When an O atom (neighbours Ga at 1.80 Å (which has 4 O), Zn at 1.91 Å (4 O), In at 2.21 Å (5 O); 3.5 Å from the defect) at an O vacancy holding one H (charge -1; as H on metal; the missing O was bonded to 2 In and 1 Ga; nearest metals Ga at 1.5 Å, In at 1.8 Å, In at 2.3 Å, Zn at 3.1 Å and Zn at 3.2 Å) in amorphous InGaZnO4 quenched at 3 K/ps is calculated with LAK on r2SCAN geometries (remark: such values missed their lab check; a learned potential made the glass; it may ionize in a larger cell; metals trap two of the electrons, and in HSE06 such forms are almost never as stable as charge +1; the sign means little, as η is near 1), the ¹⁷O quadrupole coupling constant (C_Q) is 4.40 MHz and the electric-field-gradient (EFG) asymmetry η is 0.91.